Computed values

We ran r²SCAN on ZrS2 (P2_1/m) and found that its minimum zirconium–sulfur bond distance d_min is 2.54 Å.

When fluorite-type CoSi2 (Fm-3m) is calculated with r²SCAN, the DOS at EF is 0.32 per eV per atom.